Calculated properties

| Compound | Space group | Theory | Reflectance (450 nm) [%] | Reflectance (550 nm) [%] | Reflectance (633 nm) [%] | Reflectance (650 nm) [%] |
|---|---|---|---|---|---|---|
| MgPt5As | P4/mmm | r2SCAN | 65 | 67 | 66 | 65 |
| Al$_{3}$Cu$_{2}$NiTiHf$_{2}$ | Amm2 | r2SCAN | 50 | 53 | 55 | 55 |
| Pb$_{3}$Y | Pm-3m | r2SCAN | 68 | 71 | 74 | 75 |
| In7Sn2 | P-31m | r2SCAN | 88 | 88 | 88 | 88 |
| MoW$_{2}$Nb$_{3}$ | Cmmm | r2SCAN | 55 | 53 | 58 | 59 |
| TaHf$_{3}$N | Pmn2$_{1}$ | r2SCAN | 52 | 54 | 51 | 51 |
| TiNb10 | C2/m | r2SCAN | 55 | 52 | 55 | 56 |
| RuTa$_{2}$Si$_{2}$ | P4/mbm | r2SCAN | 49 | 50 | 51 | 51 |
| Fe$_{2}$MoTa$_{3}$ | P4/mmm | r2SCAN | 57 | 61 | 59 | 60 |
| La$_{10}$Ge$_{4}$N$_{3}$ | I4/mmm | r2SCAN | 43 | 47 | 44 | 44 |
| TcSr$_{3}$N$_{3}$ | R-3 | r2SCAN | 25 | 20 | 23 | 25 |
| Ga$_{4}$PtRhSr$_{2}$ | Amm2 | r2SCAN | 38 | 54 | 64 | 64 |
| Sn$_{7}$Ni$_{2}$La$_{3}$ | Cmmm | r2SCAN | 54 | 52 | 55 | 56 |
| Ni3Sb2Te2 | C2/m | r2SCAN | 51 | 58 | 64 | 65 |
| RuPdIn2 | P4/mmm | r2SCAN | 44 | 45 | 47 | 48 |
| Ru5Pt | Amm2 | r2SCAN | 72 | 71 | 70 | 70 |